Simulation summary

Q: What does DFT (r2SCAN) give for La3Si2O8Cl (#15)?
A: The effective mass of holes at 19° to the ab-plane normal is 3.2 m₀, the mh* along b is 4.9 m₀ and the hole effective mass at 19 degrees from the crystallographic a direction is 8.3 m₀.